Calculated properties

According to LAK on r2SCAN geometries, an O atom (bonded to 3 Ga; 3.66 Å from the defect) at interstitial H (charge -1; as H on metal; nearest metals Ga at 1.5 Å, Zn at 2.7 Å, Ga at 2.8 Å, Ga at 3.0 Å and In at 3.0 Å) in amorphous InGaZnO4 of low density (5.24 g/cm³) (remark: such values missed their lab check; a learned potential made the glass; usually not the lowest form at this charge) has a C_Q(¹⁷O) of 5.73 MHz.
According to r2SCAN with semicore states, an O atom (bonded to 2 In and 2 Zn at 1.93 to 2.33 Å) in non-crystalline In–Ga–Zn oxide with [In]:[Ga]:[Zn] = 2:1:1 (pristine, quenched model 1) (remark: such values missed their lab check; a learned potential made the glass; the sign means little, as η is near 1) has a C_Q(¹⁷O) of 2.19 MHz.
According to HSE06 on r2SCAN geometries, an O atom (bonded to 4 In; 2.63 Å from the defect) at an O vacancy holding one H (charge -1; as H on metal; the missing O was bonded to 3 In and 1 Ga; nearest metals In at 2.0 Å, Ga at 2.1 Å, In at 2.5 Å, In at 3.3 Å and In at 3.6 Å) in non-crystalline In-Ga oxide of metal composition In:Ga = 3:1 (remark: such values missed their lab check; a learned potential made the glass; it may ionize in a larger cell; metals trap two of the electrons, and in HSE06 such forms are almost never as stable as charge +1; includes a lasting rearrangement of the glass) has a C_Q(¹⁷O) of -2.29 MHz.
According to LAK on r2SCAN geometries, an O atom (bonded to 3 In and 1 Zn; 1.89 Å from the defect) at interstitial H (charge -1; as a hydroxyl; nearest metals Zn at 2.3 Å, Ga at 2.4 Å, In at 2.6 Å, In at 2.6 Å and In at 2.9 Å) in non-crystalline In–Ga–Zn oxide with [In]:[Ga]:[Zn] = 10:1:1 (remark: such values missed their lab check; a learned potential made the glass; it may ionize in a larger cell; metals trap two of the electrons, and in HSE06 such forms are almost never as stable as charge +1; includes a lasting rearrangement of the glass) has a C_Q(¹⁷O) of 1.46 MHz.